compound	case	method	remark	work function of the unfunctionalized surface [eV]
bare Al(111)	ordered monolayer of the carboxylic acid C7H5F9O2 (R-COOH → RCOO* + ½ H2, R = 1H,1H,2H,2H-perfluorohexyl), 2.9 molecules per nm², 1 per cell	r2SCAN+rVV10 on rev-vdW-DF2 geometries	not checked against measurements	4.14